## Ga2AlAsS3 (Cm)
r²SCAN+rVV10 results
incompressibility: 48 GPa

## monoclinic K2Cu9CdV6O26 (Pm)
r²SCAN+U results
incompressibility: 97 GPa

## tetragonal Cu2ZnO4 (I4_1/amd)
r²SCAN+U results
incompressibility: 99 GPa

## Mn5Ga2B2 (Cmce)
r2SCAN results
incompressibility: 124 GPa

## tetragonal Sc4AsS3 (I4/mmm)
r²SCAN+rVV10 results
incompressibility: 104 GPa

## trigonal BaBi2O6 (P-31m)
r2SCAN results
incompressibility: 77 GPa

## Mo2Ni3Ge (P63/mmc), no spin
r2SCAN results
incompressibility: 257 GPa

## rhombohedral Zn3Al2Te6 (R3)
r2SCAN results
incompressibility: 36 GPa